At the B2GP-PLYP-D3(BJ)//ωB97X-D3(BJ) level, the gas-phase dissociative ionization e⁻ + MoO(Me-amd)2 → MoO(Me-amd) + Me-amd⁺ (rearranged) + 2 e⁻ (Me-amd: N,N'-dimethylacetamidinato) (remark: not checked against measurements) shows a thermochemical threshold at 0 K of 13.04 eV.

At the PBE0-D3(BJ)//ωB97X-D3(BJ) level, the gas-phase dissociative electron attachment e⁻ + CBr2I2 → CBrI2⁻ + Br (remark: not checked against measurements) shows a thermochemical threshold at 0 K of -0.16 eV.

At the B2GP-PLYP-D3(BJ)//ωB97X-D3(BJ) level, the gas-phase dissociative electron attachment e⁻ + Ge(CH2tBu)Cl3 → GeCl3⁻ + CH2tBu (remark: not checked against measurements) shows a thermochemical threshold at 0 K of -0.49 eV.

At the B2GP-PLYP-D3(BJ)//ωB97X-D3(BJ) level, the gas-phase dissociative ionization e⁻ + BMe2(NHMe) → BMe(NHMe)⁺ + CH3 + 2 e⁻ (remark: not checked against measurements) shows a thermochemical threshold at 0 K of 10.12 eV.

According to r2SCAN-D4//ωB97X-D3(BJ), the gas-phase electron-impact dissociative ionization SiH₂(C₂H₄) + e⁻ → C₂H₄⁺ + SiH₂ + 2e⁻ (remark: not checked against measurements) has a thermochemical threshold at 0 K of 12.37 eV.

According to B2GP-PLYP-D3(BJ)//ωB97X-D3(BJ), the gas-phase dissociative electron attachment e⁻ + AlCl2(OMe) → AlCl2 + OCH3⁻ (remark: not checked against measurements) has a thermochemical threshold at 0 K of 3.35 eV.

According to ωB97M-V//ωB97X-D3(BJ), the gas-phase dissociative ionization e⁻ + Zn(OH)(acac) → Zn(OH) + acac⁺ (rearranged) + 2 e⁻ (acac: acetylacetonato) (remark: not checked against measurements) has a thermochemical threshold at 0 K of 12.38 eV.

At the ωB97M-V//ωB97X-D3(BJ) level, the gas-phase ion-pair formation e⁻ + tBuF → CH3CFCH3⁺ + CH3⁻ + e⁻ (parent molecule: tert-butyl fluoride) (remark: not checked against measurements) shows a thermochemical threshold at 0 K of 10.75 eV.